{"formula": "H2PaSiTc", "sg": "Cmcm", "xc": "r²SCAN", "imaginary dielectric function ε2 (interband only) at 3 eV": 12, "imaginary dielectric function ε2 (interband only) at 5 eV": 9.3}
{"formula": "Ba4Pd3", "sg": "I-43d", "xc": "r²SCAN", "imaginary dielectric function ε2 (interband only) at 0.5 eV": 35, "imaginary dielectric function ε2 (interband only) at 0.75 eV": 16, "imaginary dielectric function ε2 (interband only) at 1 eV": 19, "imaginary dielectric function ε2 (interband only) at 1.25 eV": 15, "imaginary dielectric function ε2 (interband only) at 1.5 eV": 12, "imaginary dielectric function ε2 (interband only) at 2 eV": 12}
{"formula": "Sr3Rh4Si4", "sg": "I-43m", "xc": "r²SCAN", "imaginary dielectric function ε2 (interband only) at 0.5 eV": 79, "imaginary dielectric function ε2 (interband only) at 0.75 eV": 59, "imaginary dielectric function ε2 (interband only) at 1 eV": 43, "imaginary dielectric function ε2 (interband only) at 1.25 eV": 21, "imaginary dielectric function ε2 (interband only) at 1.5 eV": 13, "imaginary dielectric function ε2 (interband only) at 2 eV": 13}
{"formula": "NiPd2Pt", "sg": "P4/mmm", "xc": "r²SCAN", "imaginary dielectric function ε2 (interband only) at 3 eV": 11, "imaginary dielectric function ε2 (interband only) at 5 eV": 4.4}
{"formula": "CaMgPt", "sg": "Pnma", "xc": "r²SCAN", "imaginary dielectric function ε2 (interband only) at 3 eV": 8.2, "imaginary dielectric function ε2 (interband only) at 5 eV": 3.4}
{"formula": "Cu6Ni6Sc", "sg": "Immm", "xc": "r²SCAN", "imaginary dielectric function ε2 (interband only) at 3 eV": 13, "imaginary dielectric function ε2 (interband only) at 5 eV": 6.7}
{"formula": "Ti3WIr2", "sg": "P4/mmm", "xc": "r²SCAN", "imaginary dielectric function ε2 (interband only) at 3 eV": 18, "imaginary dielectric function ε2 (interband only) at 5 eV": 15}
{"formula": "CaLa4Zn5", "sg": "P4/mmm", "xc": "r²SCAN", "imaginary dielectric function ε2 (interband only) at 0.5 eV": 72, "imaginary dielectric function ε2 (interband only) at 0.75 eV": 42, "imaginary dielectric function ε2 (interband only) at 1 eV": 34, "imaginary dielectric function ε2 (interband only) at 1.25 eV": 31, "imaginary dielectric function ε2 (interband only) at 1.5 eV": 26, "imaginary dielectric function ε2 (interband only) at 2 eV": 19}
{"formula": "FeMn", "sg": "Pmma", "xc": "r²SCAN", "imaginary dielectric function ε2 (interband only) at 3 eV": 17, "imaginary dielectric function ε2 (interband only) at 5 eV": 7.7}
{"formula": "HfPRh", "sg": "Pnma", "xc": "r²SCAN", "imaginary dielectric function ε2 (interband only) at 0.5 eV": 27, "imaginary dielectric function ε2 (interband only) at 0.75 eV": 21, "imaginary dielectric function ε2 (interband only) at 1 eV": 16, "imaginary dielectric function ε2 (interband only) at 1.25 eV": 21, "imaginary dielectric function ε2 (interband only) at 1.5 eV": 27, "imaginary dielectric function ε2 (interband only) at 2 eV": 24}
{"formula": "Gd2In", "sg": "P63/mmc", "xc": "r²SCAN", "imaginary dielectric function ε2 (interband only) at 3 eV": 11, "imaginary dielectric function ε2 (interband only) at 5 eV": 7.8}
{"formula": "Ga2Nb2Zr", "sg": "P4/mbm", "xc": "r²SCAN", "imaginary dielectric function ε2 (interband only) at 3 eV": 16, "imaginary dielectric function ε2 (interband only) at 5 eV": 10}
{"formula": "Mg3HfPt2", "sg": "Pmc21", "xc": "r²SCAN", "imaginary dielectric function ε2 (interband only) at 3 eV": 9.5, "imaginary dielectric function ε2 (interband only) at 5 eV": 6.8}
{"formula": "Cs5Hg19", "sg": "I4/m", "xc": "r²SCAN", "imaginary dielectric function ε2 (interband only) at 3 eV": 13, "imaginary dielectric function ε2 (interband only) at 5 eV": 2.7}
{"formula": "Mg3GeN", "sg": "Pm-3m", "xc": "r²SCAN", "imaginary dielectric function ε2 (interband only) at 0.5 eV": 38, "imaginary dielectric function ε2 (interband only) at 0.75 eV": 31, "imaginary dielectric function ε2 (interband only) at 1 eV": 24, "imaginary dielectric function ε2 (interband only) at 1.25 eV": 9.7, "imaginary dielectric function ε2 (interband only) at 1.5 eV": 4.4, "imaginary dielectric function ε2 (interband only) at 2 eV": 3.1}
{"formula": "Ge2PRu3Sc3", "sg": "P-62m", "xc": "r²SCAN", "imaginary dielectric function ε2 (interband only) at 3 eV": 19, "imaginary dielectric function ε2 (interband only) at 5 eV": 9.8}